First-principles data

formula, system, theory, remark, mean length of the stretching bonds [Å]
α-cristobalite SiO₂(101) surface with 4.9 single silanol groups per nm², "band of the Mo-O stretch of O bonded to Mo (one mode per cell) at the reacting site after the step O-MoOCl3* + NH3 → O-MoOCl2(NH2)* + HCl (earlier: MoOCl4 binds at O-H and loses Cl as HCl), slab model with a cell area of 1.6 nm²", rev-vdW-DF2, the product may have lower forms, 1.666